Calculated properties

crystal, symmetry, lab value, theory, result
NbO-type WN, -, "WN (hexagonal, P-6m2): density = 15940 kg/m³", DFT-r2SCAN, mass per unit volume 14.29 g/cm3; E_coh per atom 6.86 eV/atom; density of states at the Fermi energy 0.257 per eV per atom
AgNiF3, "R-3c, #167", -, r²SCAN+U, computed minimum direct energy gap 2.73 eV